Calculated properties

1. α-cristobalite SiO2(101) surface with 4.9 single silanols/nm², etch step (*O)3SiCl + Cl2(g) → (*O)2SiCl2 + *OCl (Cl2 breaking the Si-O back bond), A_cell = 1.63 nm²: r²SCAN+rVV10 (remark: charges from the smooth valence density) total Bader charge of the atoms that came from the gas (at the transition state) -0.45 e, total Bader charge of the atoms that came from the gas (with the products adsorbed) -0.55 e